Simulation summary

At the r²SCAN+rVV10 level, a single hydrogen atom on the (0001) face of ruthenium (remark: this method missed its lab check on barriers; the program warned about an electronic state) shows an activation energy for adatom hopping along the easiest direction of 0.146 eV.
According to PBEsol, a single W atom adsorbed on a two-monolayer pseudomorphic W film on Mo(110) (remark: not checked against measurements; the added element's arrangement is assumed) has an activation energy for adatom hopping along the easiest direction of 0.942 eV.
According to RPBE, a single Ru atom adsorbed on a two-monolayer pseudomorphic Ru film on Cu(111) (remark: not checked against measurements; the adatom is partly embedded, or the surface buckles under it; probably depends on the cell's size; functionals disagree on its spin; the added element's arrangement is assumed) has an activation energy for adatom hopping along the easiest direction of 1.345 eV.
At the PBEsol level, a single Ru adatom on W(110) with 0.25 ML Sn substituted into the top layer (remark: not checked against measurements; the added element's arrangement is assumed) shows an activation energy for adatom hopping along the easiest direction of 1.498 eV and an exchange diffusion barrier with a surface atom of 1.782 eV.
According to RPBE, a single oxygen atom on the (0001) face of cobalt (remark: the same calculation in r2SCAN+rVV10 missed its lab check on barriers) has an activation energy for adatom hopping along the easiest direction of 0.359 eV.